{"compound": "Y3C2", "space_group": "C2/m", "method": "DFT-r2SCAN", "net magnetization [μB per atom]": 0.20}